Within r2SCAN molecular dynamics, one impact of a neutral 25 eV H atom on uncovered amorphous Al₂O₃ surface (normal incidence, impact line 0.79 Å from an O atom 0.6 Å below the top and 0.88 Å from an Al atom 1.2 Å below the top, slab at 0 K) (remark: not checked against measurements; the slab is thin for this impact; one trajectory, not a mean; a learned potential made the glass) is found to have a final number of broken substrate bonds of 0.00.

Within PBEsol (partly with r2SCAN force constants) + T-matrix and Boltzmann transport, Er on In's site in ZnInGaO4 [R3m] (ordered model, neutral, 1e20 defects/cm³, 300 K, relaxation-time approximation) (remark: the same calculation in r2SCAN missed its lab check; the real, disordered material conducts heat much less well) is found to have a MFP at the 50% point of the phonon thermal conductivity accumulation function of 180 nm.

the fourth transition state in the aqueous cleavage of the Ge-Ge bond of Ge(OH)-Ge at a corner of a ten-atom cage cut from germanium and capped with H, as on a (111) face (a cluster model of germanium) by HF2⁻ (3 further explicit waters, etchant at 1 mol/L, associative path; at this point: H transfer) was studied in B3LYP-D4/C-PCM, where its interatomic distance r(Ge-Ge) for the bond to the departing group equals 4.205 Å and its imag. freq. (abs. value) equals 895 cm-1.

A substitutional W impurity at the Sr site (WSr) in Aurivillius-phase Ta₂Bi₂SrO₉ [Cmc2₁] (Δμi = 0 for all elements, relative to the elemental phases) was studied in rev-vdW-DF2 with HSE06 band edges (remark: not checked against measurements), where its defect formation energy E^f for a mid-gap Fermi level equals 2.83 eV and its stable charge state q at midgap EF equals 4 e.

An O atom (neighbours Ga at 1.83 Å (which has 4 O), In at 2.06 Å (5 O), In at 2.11 Å (5 O); 2.66 Å from the defect) at an O vacancy (charge +2; the missing O was bonded to 2 In and 1 Ga; nearest metals In at 2.3 Å, Ga at 2.6 Å, In at 2.8 Å, Zn at 3.0 Å and In at 3.8 Å) in amorphous In-Ga-Zn oxide (In:Ga:Zn = 4:1:1) was studied in LAK ΔSCF on r2SCAN geometries (remark: not checked against measurements; a learned potential made the glass; without the cell's charged background, about 0.2 eV higher per unit of positive charge), where its O 1s core-level binding energy shift relative to the O average in the defect-free film equals 0.25 eV.

Within HSE06, a substitutional La impurity at the Zr site adjacent to a substitutional La impurity at the Zr site (LaZr–LaZr) in zircon (ZrSiO₄) (charge -1, spin 1/2, about Cs symmetry, nucleus: O with 1 Si at 1.60 Å and 2 La at 2.32 to 2.38 Å, 2.9 Å from the atom with the most spin) is found to have a principal component of A(¹⁷O) with the smallest absolute value of 8.08 MHz, a ¹⁷O HFC principal value Aii (second largest in magnitude) of 8.11 MHz, a principal component of A(¹⁷O) with the largest absolute value of -50.8 MHz and a core-polarisation term of the isotropic ¹⁷O HFCC of 16.8 MHz.

Cu(CH3NC(CH3)NCH2) adsorbed on Al/Cu-terminated η2-CuAl(001) (axes b < c < a) was studied in RPBE//rev-vdW-DF2 (remark: the same calculation in rev-vdW-DF2 missed its lab check), where its formation energy referenced to solid Cu and gas-phase CH₄, NH₃ and H₂ equals 5.13 eV.

Within HSE06 ΔSCF on r2SCAN geometries, a substitutional O impurity at the P site adjacent to a substitutional Be impurity at the In site (OP–BeIn) in zinc-blende InP (charge 0, atom: Be with 3 P at 2.14 Å, part of the defect) (remark: such values missed their lab check, which had only other elements; one k-point can split like atoms by about 0.3 eV) is found to have a Be 1s core-level binding energy shift relative to substitutional Be on the In site in charge state -1 of 0.61 eV.

A H interstitial defect adjacent to a substitutional Y impurity at the La site (Hᵢ–Y_La) in hexagonal La₂O₃ [P3̄m1] (charge +1, C1 symmetry, local vibrational mode: the 2nd highest of 3, a bend or wag of H across its bond to O) was studied in r²SCAN, where its ν_harm equals 1142 cm-1 and its harmonic LVM frequency ω after D-for-H substitution at the defect equals 814 cm-1.

the tetragonal (P42/nmc) phase of Hf₀.₇₅Zr₀.₂₅O₂ doped with Y on 12.5% of cation sites, with 3.12% of the O sites vacant for charge compensation (cell and ions relaxed to zero stress, single Hf₂₁Zr₇Y₄O₆₂ SQS cell) was studied in HSE06 (remark: not checked against measurements), where its calculated band gap (counting any defect levels) equals 5.89 eV.

Within ωB97X-D3(BJ), the product complex of the gas-phase ligand exchange Ir(Me-amd)(CO)2 + Zn(C2H5)2 → Ir(C2H5)(CO)2 + Zn(Me-amd)(C2H5) (singlet; Me-amd: N,N'-dimethylacetamidinate) is found to have a Zn-N bond distance (bond that forms during the reaction) of 1.97 Å and a MBO(Zn–N) for the bond formed during the reaction of 0.69.

Within RPBE, Al₂Pt [Fm3̄m] (CaF2-type, tensile loading along [100] at a fixed hydrostatic tensile stress of 2 GPa, remaining stresses relaxed, σ and ε referenced to the hydrostatic state) is found to have a tensile Cauchy stress σ at a strain of 1% of 0.79 GPa, a tensile Cauchy stress σ at a strain of 2.5% of 1.89 GPa, a tensile Cauchy stress σ at a strain of 5% of 3.61 GPa and a tensile Cauchy stress σ at a strain of 7.5% of 5.24 GPa.

Within binary-encounter-Bethe (BEB) theory on G0W0 levels//ωB97X-D3(BJ), gaseous NiO(OH) (name: hydroxooxonickel) (remark: not checked against measurements) is found to have a rate coefficient for ionization by electron impact (Maxwell–Boltzmann distribution, k_BT_e = 2 eV) of 9.9e-17 m³/s, a rate coefficient for ionization by electron impact (Maxwell–Boltzmann distribution, k_BT_e = 3 eV) of 9.7e-16 m³/s, a rate coefficient for ionization by electron impact (Maxwell–Boltzmann distribution, k_BT_e = 5 eV) of 7.1e-15 m³/s and a rate coefficient for ionization by electron impact (Maxwell–Boltzmann distribution, k_BT_e = 10 eV) of 4e-14 m³/s.

A substitutional Ti impurity at the Zr site (TiZr) in baddeleyite (ZrO₂) (charge -1, spin 1/2, about C1 symmetry, nucleus: Zr with 7 O at 2.08 to 2.27 Å, 3.45 Å from the atom with the most spin) was studied in r2SCAN on HSE06 geometries (remark: not checked against measurements), where its ⁹¹Zr quadrupole coupling constant CQ equals -18.4 MHz.

Within optB88-vdW//rev-vdW-DF2, SiHCl₂ on TaSi₂(101̄2) with Si termination and an I precoverage of 6.5 per nm² (lateral cell area: 1.53 nm²) (remark: the same calculation in rev-vdW-DF2 missed its lab check on clean surfaces; the surface itself rearranges; the layer rearranges into a higher form than its reference, and a lower one may exist; an adsorbed state may be short-lived; the search may have missed a lower arrangement of the layer) is found to have an energy of formation from HCl(g), SiH₄(g) and H₂(g) of -1.13 eV and a ΔE_ads relative to the clean surface (positive = weaker adsorption) of 1.34 eV.

Within rev-vdW-DF2 with HSE06 band edges, a substitutional Gd impurity at the In site (GdIn) in AlIn₃As₄ [P4̄3m] (ordered compound, μi set to the pure elements) (remark: the guest's 4f shell is frozen; not checked against measurements) is found to have a defect formation energy E^f for a mid-gap Fermi level of -0.83 eV and a stable charge state q at midgap EF of 0.00 e.

The Ga vacancy adjacent to a substitutional Si impurity at the Ga site (VGa–SiGa) in wurtzite GaN [P6₃mc] (charge -2, C1 symmetry, local vibrational mode: the 5th highest of 6 found about its light atoms, in a phonon gap) was studied in r²SCAN (remark: its lab check passed, but had no case like this; the defect has a further local mode, which wasn't calculated), where its change in harmonic wavenumber when the defect's silicon-28 atom is replaced by silicon-30 equals -5.8 cm-1.

Within r2SCAN+rVV10, the reaction Si-H* + Ta(NtBu)(NEt2)3 → Si-Ta(NtBu)(NEt2)2* + HNEt2 (ligand exchange on a hydrogen-ended surface) on 2×1-reconstructed Si(100) surface with each dimer atom capped by a single hydrogen atom (lateral cell size 1.18 nm²) (remark: crowded by its periodic images) is found to have a TS bond length of the new H-N bond of 1.31 Å, a TS bond length of the new Ta-Si bond of 4.42 Å, a TS bond length of the scissile Si-H bond of 1.86 Å, a TS bond length of the scissile Ta-N bond of 2.13 Å and a lower bound for the imaginary frequency ν‡ at the saddle point of 946 cm-1.

Within r²SCAN, a substitutional S atom adjacent to a substitutional O atom (SC–OC) in C [Fd3̄m] (charge +1, Cs symmetry, atom: the defect's O, with 2 C as neighbours) is found to have a single-atom spring constant k_max along the stiffest direction with all other atoms clamped of 50.9 eV/Å², an on-site force constant along the intermediate principal axis (all other atoms fixed) of 31.9 eV/Å² and an on-site force constant along the softest direction (all other atoms fixed) of 17.9 eV/Å².

the reaction Ru(EtCp)2* → Ru(cyclo[C(CHCH3)CHCHCHCH])(EtCp)* + H* on Al-terminated RuAl(100) precovered with 1.9 (EtCp) per nm² (lateral cell area: 1.61 nm²) was studied in harmonic transition-state theory on RPBE//rev-vdW-DF2 (remark: the layer has a lower arrangement that the search missed; the layer rearranges into a higher form than its reference, and a lower one may exist; the search may have missed a lower arrangement of the layer; may be too fast, as any rise to the separated fragments isn't counted), where its decadic logarithm of the reactive sticking coefficient at 300 °C in the absence of blocking by the layer equals -31.9.

An O atom (bonded to 2 In and 1 Ga; 3.55 Å from the defect) at an O vacancy with one H 4.3 Å away (charge -1; as H on metal; the missing O was bonded to 1 In and 2 Ga; the metals nearest to the vacant site are Ga at 1.6 Å, Ga at 1.7 Å, In at 1.8 Å, Ga at 2.7 Å and Ga at 4.2 Å) in amorphous In-Ga oxide (In:Ga = 1:1) was studied in r²SCAN (remark: such values missed their lab check; a learned potential made the glass; metals trap two of the electrons, and in HSE06 such forms are almost never as stable as charge +1), where its ¹⁷O quadrupolar coupling constant C_Q equals 4.89 MHz and its EFG asymmetry parameter η equals 0.56.

A substitutional Be impurity at the Ga site (BeGa) in β-Ga₂O₃ [C2/m] (4-fold O-coordinated Ga site, mean distance 1.84 Å, total magnetic moment 1 μB for q = 0 and 0 μB for q = -1) was studied in r²SCAN (remark: the host also self-traps holes; from an extrapolated curve; such barriers missed their lab check, and real ones can be far lower), where its height of the crossing point above the initial-state minimum in the configuration coordinate diagram, hole capture at q = -1 equals 0.04 eV and its Marcus-theory energy barrier to hole capture, initial charge -1 equals 0.08 eV.

Be diffusion via vacancies in AlMo₃ [Pm3̄n] (starting from an Be_Mo–V_Mo pair, whose minimum-energy arrangement puts Be on the Al sublattice) was studied in optB86b-vdW on r2SCAN geometries (remark: not checked against measurements; the host rearranges differently round the pair and the lone vacancy), where its vacancy–solute binding energy, positive for attraction equals 0.70 eV.

the activated complex in the gas-phase protolytic reaction between MoCl₅ and CH₃CH₂OH that yields Mo(CH₃CH₂O)Cl₄ and HCl (doublet reaction channel) was studied in ωB97X-D3(BJ), where its unsigned imaginary frequency νi equals 913 cm-1, its Hirshfeld charge of the first reactant fragment equals -0.08 e and its α minus β electron population on the first reactant's atoms equals 1.00.

WS₂ [P6₃/mmc] (2H, tensile loading ∥ [21̄1̄0], uniaxial stress state) was studied in r2SCAN+rVV10, where its tensile modulus at low strain equals 242 GPa.

Al on Zn's site next to Sn on Zn's site in wurtzite ZnO [P63mc] (charge +1, Cs symmetry, local vibrational mode: the 4th highest of 7, mostly of atoms other than the defect's Al) was studied in r²SCAN (remark: the structure may be metastable in r2SCAN), where its fractional contribution to the kinetic energy of the mode from one oxygen atom located 1.79 Å from the defect aluminum equals 0.36, its fractional contribution to the mode's kinetic energy from the larger contributor of 2 oxygen atoms 1.78 Å from the defect's aluminum equals 0.26, its fraction of the mode's kinetic energy on an O atom 1.78 Å from the defect's Al (smaller fraction of 2 such atoms) equals 0.23, its mode kinetic energy fraction on the defect Al equals 0.08 and its fractional contribution to the kinetic energy of the mode from one oxygen atom located 1.76 Å from the defect aluminum equals 0.02.

Within PBEsol on r2SCAN+rVV10 geometries, a shorted capacitor of polar (Pca21) Hf0.5Zr0.5O2 (111) between Pt(111) electrodes (6 cation planes thick, ordered alloy, fcc Pt strained to fit the film, abrupt single-domain model, polarization counted from cubic fluorite, with 1/2 H added for each outermost cation at its top interface, polarized away from the top interface) (remark: not checked against measurements) is found to have an internal electric field along the film normal (positive along the polarization) of 1.6 MV/cm.

a single NbOBr₂ sheet adopting the NbOI₂ crystal structure (at +2% strain along the halogen-bridged axis with the other axis held, uniform polarization reversal at fixed lattice) was studied in PBEsol (remark: not checked against measurements), where its polarisation switching barrier equals 9.99 meV per 8-atom cell.

Within r²SCAN, V in solid solution in Mo₂C [Pbcn] (rich limits from the elemental reference phases or the onset of spontaneous vacancy formation, neglecting secondary compound phases) (remark: this method missed its lab check; this route is in doubt) is found to have an activation energy for Mo-vacancy-mediated diffusion at equilibrium under Mo-rich conditions, referenced to the most stable site of 5.05 eV and an activation energy for Mo-vacancy-mediated diffusion at equilibrium under C-rich conditions, referenced to the most stable site of 4.79 eV.

Pmc2₁ MgZnO₂ with an Sb-for-Mg substitution level of 3.12% (6.6×10²⁰ cm⁻³) (neutral dopants arranged periodically in an ordered alloy, fixed undoped r2SCAN cell, without spin-orbit interaction) was studied in TASK on r2SCAN geometries (remark: not checked against measurements), where its Fermi level position with respect to the conduction band edge (EF − Ec) equals 0.498 eV.

Within HSE06, an O atom (bonded to 1 Si at 1.65 Å, 1 Hf at 2.08 Å and 1 Zr at 2.31 Å; 3.2 Å from the defect's centre; 0.9 Å into the orthorhombic Hf0.5Zr0.5O2 from the interface) at an O vacancy (charge +2; 1.9 Å into the amorphous SiO2 from the interface) in a stack of (100)-oriented orthorhombic Hf₀.₅Zr₀.₅O₂ on amorphous SiO₂ (remark: one small model of the interface; the alloy is an ordered stand-in; includes a wider rearrangement of the stack; atoms move off their sites; the defect has rebonded away from its first site) is found to have a ground-state intrinsic atomic orbital charge q_IAO of O of -0.87 e.

the HfSi(210) surface reaction SiI₃* → SiI₂* + I* (Si-terminated slab, cell edges b < c < a) was studied in optB88-vdW//rev-vdW-DF2 (remark: not checked against measurements; an adsorbate has partly split), where its surface reaction energy ΔE, each adsorbate in its own cell equals -0.35 eV.